Calculated properties

Ba2LaNbO6 (I4/m) (+1.6% uniaxial strain along [100], other dimensions held) was studied in PBEsol, where its energy difference ΔE with respect to the unstrained lattice equals 2.227 meV/atom and its σ (uniaxial, tension positive) equals 2.779 GPa.